Simulation summary

compound  symmetry  method  volume [Å³ per atom]
BeSnP2  #122  DFT-r2SCAN  20
Li2Pb2S3  C2/m  HSE06+D3  21